First-principles data

[hybrid DFT (HSE06)] CaPd4Bi2 in P42/mnm, (100) surface, 12.0 Å film (remark: doubtful: it includes the strain energy of another functional's geometry): surface energy γ = 0.79 J m⁻²
[SevenNet-0 (machine-learned potential)] V₄Cr in R3̄m, (101̄1) slab, film 10.3 angstroms in thickness: surface energy γ = 3.09 J m⁻²
[DFT-PBEsol] Zr₄Mn in I4/m, (110) slab, film 11.0 angstroms in thickness: surface energy γ = 1.53 J m⁻²
[vdW-DF2] MgCdZn₃Te₅ in R3m, (112̄0) slab, film 6.6 angstroms in thickness (remark: doubtful: it includes the strain energy of another functional's geometry): surface energy γ = 0.29 J m⁻²
[DFT (r2SCAN)] Hf₂NbCN₂ in I4mm, (110) slab, film 6.7 angstroms in thickness: surface energy γ = 1.64 J m⁻²
[BLYP] Ti₃FeIr₂ in P4/mmm, (101) slab, film 11.2 angstroms in thickness (remark: doubtful: it includes the strain energy of another functional's geometry): surface energy γ = 2.09 J m⁻²
[Stillinger-Weber (force field)] Zn2SeTe in Cm, (010) surface, 10.4 Å film: surface energy γ = 0.80 J m⁻²
[DFT (r2SCAN)] Mg₅Pt₂ in C2/c, (001) slab, film 3.7 angstroms in thickness: surface energy γ = 1.07 J m⁻²
[HISS] Co₄Ni₅ in I4/mmm, (001) slab, film 6.9 angstroms in thickness (remark: doubtful: it includes the strain energy of another functional's geometry): surface energy γ = 0.83 J m⁻²
[HSE03] Cr2C in R-3m, (11-20) surface, 4.1 Å film (remark: doubtful: it includes the strain energy of another functional's geometry): surface energy γ = 3.45 J m⁻²
[DFT (r2SCAN)] Sc2NO in C2/c, (001) surface, 8.9 Å film: surface energy γ = 1.39 J m⁻²
[MS0] YRuSn₂ in Cmcm, (001) slab, film 14.7 angstroms in thickness (remark: doubtful: it includes the strain energy of another functional's geometry): surface energy γ = 1.33 J m⁻²
[DFT (r2SCAN)] RbAlSbH in R3m, (112̄0) slab, film 17.5 angstroms in thickness: surface energy γ = 0.41 J m⁻²
[r2SCAN+SOC] GaAl₄AsSb₄ in Imm2, (100) slab, film 4.3 angstroms in thickness (remark: doubtful: it includes the strain energy of another functional's geometry): surface energy γ = 0.53 J m⁻²
[DFT (r2SCAN)] Cs2NaCrF6 in Fm-3m, (110) surface, 12.2 Å film: surface energy γ = 0.43 J m⁻²
[r2SCAN+SOC] BaAg₂Ge₂ in I4/mmm, (100) slab, film 9.1 angstroms in thickness: surface energy γ = 0.82 J m⁻²
[PET-OMAD-S (machine-learned potential)] ZrTa₂Nb₃ in P4/mmm, (110) slab, film 7.0 angstroms in thickness: surface energy γ = 2.01 J m⁻²
[r2SCAN+rVV10] ZrNb₂Mo₂ in Cmcm, (001) slab, film 4.7 angstroms in thickness: surface energy γ = 2.53 J m⁻²
[DFT-PBEsol] CoPt2Cu in R-3m, (11-20) surface, 13.4 Å film: surface energy γ = 2.28 J m⁻²
[DFT-PBEsol] CdGePAs in Cc, (010) slab, film 8.2 angstroms in thickness: surface energy γ = 0.64 J m⁻²
[PET-OMat-S (machine-learned potential)] MgAgBi in F4̄3m, (110) slab, film 16.4 angstroms in thickness: surface energy γ = 0.45 J m⁻²
[HISS] BaAu₅ in P6/mmm, (101̄0) slab, film 12.0 angstroms in thickness (remark: doubtful: it includes the strain energy of another functional's geometry): surface energy γ = 0.89 J m⁻²
[MS-PBEl] Ba3As in R-3m, (11-20) surface, 4.6 Å film (remark: doubtful: it includes the strain energy of another functional's geometry): surface energy γ = 0.36 J m⁻²
[DFT-PBEsol] Ba2Sr8Mg in C2/m, (100) surface, 8.3 Å film: surface energy γ = 0.41 J m⁻²
[DFT-PBEsol] SrMg₂PtGe in I4mm, (100) slab, film 4.4 angstroms in thickness: surface energy γ = 0.96 J m⁻²
[hybrid DFT (HSE06)] HfTaAu in P4/nmm, (100) slab, film 5.1 angstroms in thickness (remark: doubtful: it includes the strain energy of another functional's geometry): surface energy γ = 2.24 J m⁻²
[hybrid DFT (HSE06)] Ta4FeCo in I422, (100) surface, 12.1 Å film (remark: doubtful: it includes the strain energy of another functional's geometry): surface energy γ = 3.12 J m⁻²
[DFT (LDA)] CaH₂PbO₂Br₂ in Cm, (010) slab, film 5.8 angstroms in thickness (remark: doubtful: it includes the strain energy of another functional's geometry): surface energy γ = 0.58 J m⁻²
[optB86b-vdW] Sr₂CaAu in Pnma, (010) slab, film 20.6 angstroms in thickness (remark: doubtful: it includes the strain energy of another functional's geometry): surface energy γ = 0.53 J m⁻²
[SevenNet-l3i5 (machine-learned potential)] InSeO3F in P-1, (001) surface, 6.5 Å film: surface energy γ = 0.21 J m⁻²
[DFT-PBEsol] SrOs₂O₆ in P3̄1m, (101̄1) slab, film 6.8 angstroms in thickness: surface energy γ = 0.77 J m⁻²
[hybrid DFT (HSE06)] zinc-blende ZnPo, (110) slab, film 6.7 angstroms in thickness: surface energy γ = 0.22 J m⁻²